1. monoclinic CdPb3Se2STe [Cm, no. 8]: GGA-PBEsol calculated smallest direct gap 1.184 eV
2. cubic Sn6SiO8 [F-43m, no. 216]: MS0 mean electron mass 0.45 electron masses